DFT results

With HSE06@PBE, we obtain for K$_4$BePAs (space group R3m) a computed widest gap near the Fermi level of 1.625 eV and a computed gap between filled and empty levels of 1.625 eV.
With PBE, we obtain for In$_2$AlGaO$_6$ (space group R3) an energy of formation of -1.92 eV/atom.
Calculations on a (001) slab of BiS$_2$ (bismuth disulfide) (space group C2/m) (4.4 Å film) with PBE yield a surface energy of 0.07 J/m2.
Calculations on a free-standing 2D crystal of HfO$_2$ (hafnium(IV) oxide) (space group P-3m1) (3 layers) with PBE+D3(BJ) yield a computed smallest direct gap of 4.905 eV. Experimentally, bulk HfO2 (phase not stated) has a smallest direct gap of 5.9 eV.